Simulation summary

periclase (MgO), H_i–N_O complex, charge -1, spin 1/2, about Cs symmetry, nucleus: Mg with 1 H at 1.87 Å and 6 O at 2.07 to 2.19 Å, 1.87 Å from the atom with the most spin by DD-PBE0 on HSE06 geometries (remark: this charge is never the stable one) => C_Q(²⁵Mg) -1.64 MHz, site spin magnetisation (Voronoi-cell integration) -0.002 electrons